Calculated properties

Within PET-OMat-S (machine-learned potential), Mn$_{6}$GaCuN$_{2}$ (Fm$\bar{3}$m) is found to have a lowest zone-center optical phonon frequency (negative if imaginary) of 110.0 cm^-1.

CdHgTe2 (P3m1) (+2% biaxial strain in the (0001) plane, other dimensions held) was studied in DFT (LDA), where its lowest zone-center optical phonon frequency (negative if imaginary) equals 24.88 cm^-1.

Within DFT-PBE, SrAuBi (P63/mmc) (+0.5% biaxial strain in the (10-10) plane) is found to have a lowest zone-center optical phonon frequency (negative if imaginary) of -26.00 cm^-1.

Pb$_{2}$ZrSnO$_{6}$ (P4/mmm) was studied in DFT-PBE, where its lowest zone-center optical phonon frequency (negative if imaginary) equals -113.2 cm^-1, its ⟨ε$_{∞}$⟩ equals 6.504, its directionally averaged long-wavelength refractive index equals 2.550 and its Δn (n$_{e}$ − n$_{o}$) equals 0.018.